DFT results

Q: What does DFT-r2SCAN give for Ti2Al5 (C2/m)?
A: The formation energy is -0.22 eV per atom.

Q: What does MS0 give for Nb<sub>2</sub>TiVS<sub>2</sub>O<sub>6</sub> (Amm2) (remark: doubtful: it includes the strain energy of another functional's geometry)?
A: The formation energy is -2.31 eV per atom.

Task: estimate the vdW-DF-C09 result for LaIrAl3 (I4mm) (remark: doubtful: it includes the strain energy of another functional's geometry).
Answer: formation energy -0.65 eV per atom

Q: What does PET-OMAD-S (machine-learned potential) give for La<sub>2</sub>Pd<sub>4</sub>As<sub>3</sub>Te (P-4m2) (remark: doubtful: it relaxed to a cell whose proportions differ from the given one's by over 8%)?
A: The formation energy is -0.90 eV per atom.